Crystal; Case; Method; Remark; Total spin moment per cell [μ_B]; Maximum local spin moment [μ_B]
rutile titania; F substitutional on O, 1 of 16 replaced; DFT-PBEsol; doubtful; 0.268; 0.045
bunsenite (nickel monoxide); Cu substitutional on Ni, 25% Cu-doped; DFT-HSE06; not the ground state; 6.163; 1.752